{"compound": "C18H32Cl2N12O4Zn", "space_group": "P-1", "method": "r2SCAN+rVV10", "elastic constant (C45) [GPa]": 0.2, "elastic constant (C46) [GPa]": -0.5, "elastic constant (C56) [GPa]": 1.6}
{"compound": "C3H3KO3", "space_group": "P21/c", "method": "r2SCAN+rVV10", "elastic constant (C44) [GPa]": 7.8, "elastic constant (C55) [GPa]": 5.6, "elastic constant (C66) [GPa]": 5.1, "elastic constant (C15) [GPa]": 3.2, "elastic constant (C25) [GPa]": 1.1, "elastic constant (C35) [GPa]": 6.1}
{"compound": "ScHf2ZrP4", "space_group": "P2/m", "method": "r2SCAN meta-GGA", "elastic constant (C11) [GPa]": 240, "elastic constant (C12) [GPa]": 68.9, "elastic constant (C13) [GPa]": 97.6, "elastic constant (C22) [GPa]": 241, "elastic constant (C23) [GPa]": 97.7, "elastic constant (C33) [GPa]": 212}
{"compound": "Li2PtF6", "space_group": "P42/mnm", "method": "r2SCAN meta-GGA", "elastic constant (C11) [GPa]": 76.7, "elastic constant (C12) [GPa]": 57.5, "elastic constant (C13) [GPa]": 33.3, "elastic constant (C33) [GPa]": 111, "elastic constant (C44) [GPa]": 31.3, "elastic constant (C66) [GPa]": 46.7}